DFT results

Compound, Space group, Case, Theory, Result
half-Heusler ZrRhSb, -, -, HSE06, calculated smallest valence-to-conduction band gap at the same k-point 2.550 eV
BaCN2, C2/m, -, r²SCAN, calculated VBM–CBM gap 3.21 eV
Ag8SF6, "R-3, rhombohedral", -, r²SCAN, E_form -0.97 eV/atom
In4AsBi3, "R3m, rhombohedral", -, SevenNet-l3i5 (machine-learned potential), bulk modulus K 40 GPa
CoPSe, "P213, cubic", -, HSE06, calculated smallest valence-to-conduction band gap at the same k-point 2.085 eV
K4H2ClBr, P2/m, +1.5% biaxial strain in the (001) plane, PBEsol+D3, lowest q = 0 optical phonon frequency ν_opt (minus sign if imaginary) 49.09 cm-1
Ca2CuAuN, "P4/mmm, tetragonal", -, OFR2, volume per atom 18.0 A^3/atom
SrCaTi2SnO8, "Cm, monoclinic", -, HSE06, E_form -2.87 eV/atom